Calculated properties

According to LDA on r2SCAN+rVV10 geometries, (0001)-oriented wurtzite-type GaN between Re(0001) electrodes at zero bias (8 cation planes thick, hcp Re strained to fit the film, abrupt single-domain model) (remark: not checked against measurements; a band edge may be pinned at the Fermi level) has a normal component of the electric field within the film (negative if directed against the polarisation) of 4.8 MV/cm.
At the RPBE on r2SCAN+rVV10 geometries level, a shorted capacitor of tetragonal (P4mm) BaTiO3 (001) between Au(001) electrodes (16 cation planes thick, ending in TiO2 below and BaO above, fcc Au strained to fit the film, abrupt single-domain model, polarized toward the top interface) (remark: not checked against measurements; sensitive to the k-mesh; a band edge is near the Fermi level in r2SCAN+rVV10, so carriers may spill into the film) shows a normal component of the electric field within the film (negative if directed against the polarisation) of 0.4 MV/cm.
According to TASK on r2SCAN+rVV10 geometries, a shorted TiC/BaTiO$_{3}$/TiC ferroelectric capacitor (tetragonal P4mm film, all layers (001)-oriented) (16 cation planes thick, ending in TiO2 below and BaO above, rock-salt TiC strained to fit the film, abrupt single-domain model, polarized toward the top interface) (remark: not checked against measurements; the electrode is strained by up to 8.2%) has a normal component of the electric field within the film (negative if directed against the polarisation) of -1.4 MV/cm.
According to PBEsol on r2SCAN+rVV10 geometries, a shorted capacitor of tetragonal (P4mm) PbTiO3 (001) between Ag(001) electrodes (17 cation planes thick, ending in PbO, fcc Ag strained to fit the film, abrupt single-domain model) (remark: not checked against measurements; the electrode is strained by up to 5.0%; sensitive to the k-mesh; a band edge is near the Fermi level in r2SCAN+rVV10, so carriers may spill into the film) has a normal component of the electric field within the film (negative if directed against the polarisation) of -4.1 MV/cm.
According to LDA on r2SCAN+rVV10 geometries, an MFM capacitor at V = 0 (film: Pca21 Hf$_{0.5}$Zr$_{0.5}$O$_{2}$ (001), both electrodes: Mo (110)) (8 cation layers thick, ordered alloy, bcc Mo strained to match the film, abrupt interfaces, single domain, polarization relative to cubic fluorite, 1/2 extra F per outermost cation at the top interface, P pointing away from that interface) (remark: not checked against measurements) has a normal component of the electric field within the film (negative if directed against the polarisation) of 0.6 MV/cm.
According to LDA on r2SCAN+rVV10 geometries, a short-circuited metal-insulator-metal stack (metal: Rh(111), insulator: wurtzite Al$_{0.67}$Sc$_{0.33}$N(0001)) (8 cation monolayers, chemically ordered with zigzag rows of the minor cation, single-domain state, abrupt contacts to fcc Rh strained onto the film) (remark: not checked against measurements) has a normal component of the electric field within the film (negative if directed against the polarisation) of 0.4 MV/cm.
At the TASK on r2SCAN+rVV10 geometries level, a shorted capacitor of tetragonal (P4mm) BaTiO3 (001) between Al(001) electrodes (17 cation planes thick, ending in TiO2, fcc Al strained to fit the film, abrupt single-domain model) (remark: not checked against measurements; carriers spilled into the film in r2SCAN+rVV10, so barriers and fields reflect a pinned band edge, not the interface) shows a normal component of the electric field within the film (negative if directed against the polarisation) of 0.0 MV/cm.
At the RPBE on r2SCAN+rVV10 geometries level, an MFM capacitor at V = 0 (film: Pca21 Hf$_{0.5}$Zr$_{0.5}$O$_{2}$ (111), both electrodes: Ru (0001)) (6 cation planes thick, ordered alloy, hcp Ru strained to fit the film, abrupt single-domain model, polarization counted from cubic fluorite, with 1/2 O removed for each outermost cation at its top interface, polarized away from the top interface) (remark: not checked against measurements) shows a normal component of the electric field within the film (negative if directed against the polarisation) of 2.4 MV/cm.
At the TASK on r2SCAN+rVV10 geometries level, a shorted capacitor of tetragonal (P42/nmc) ZrO2 (100) between Mo(110) electrodes (8 cation planes thick, clamped to the polar phase's lattice, pseudocubic indices, fourfold axis in the plane along the polar phase's long axis, bcc Mo strained to fit the film, abrupt single-domain model) (remark: not checked against measurements) shows a magnitude of the film's internal electric field along the surface normal of 0.0 MV/cm.
According to RPBE on r2SCAN+rVV10 geometries, a wurtzite-phase Al$_{0.67}$Sc$_{0.33}$N (0001) layer between two grounded B-terminated TiB$_{2}$ (0001) contacts (monodomain layer 8 cation planes thick, lower-fraction cation ordered into zigzag chains, abrupt junctions, TiB$_{2}$ (AlB$_{2}$ prototype) strained to be commensurate with the layer) (remark: not checked against measurements; the electrode is strained by up to 6.8%; an electrode reconstructed) has a normal component of the electric field within the film (negative if directed against the polarisation) of 7.6 MV/cm.
According to LDA on r2SCAN+rVV10 geometries, a shorted capacitor of polar (Pca21) Hf0.5Zr0.5O2 (001) between Nb-ended NbN(111) electrodes (8 cation planes thick, ordered alloy, rock-salt NbN strained to fit the film, abrupt single-domain model, polarization counted from cubic fluorite) (remark: not checked against measurements; an electrode reconstructed; a band edge may be pinned at the Fermi level) has a normal component of the electric field within the film (negative if directed against the polarisation) of -2.7 MV/cm.
At the TASK on r2SCAN+rVV10 geometries level, an MFM capacitor at V = 0 (film: Pca21 Hf$_{0.5}$Zr$_{0.5}$O$_{2}$ (001), both electrodes: W (110)) (8 cation planes thick, ordered alloy, bcc W strained to fit the film, abrupt single-domain model, polarization counted from cubic fluorite, with 1/2 O removed and 1/2 N added for each outermost cation at its top interface, polarized toward the top interface) (remark: not checked against measurements) shows a normal component of the electric field within the film (negative if directed against the polarisation) of -1.7 MV/cm.